DFT-r2SCAN predicts that HfZnN₂ (I4̄2d) has a computed Eg^dir (with SOC) of 2.96 eV.
r2SCAN+rVV10 predicts that GaHg₂KBr₄ (Fddd) has a computed Eg^dir (with SOC) of 3.30 eV.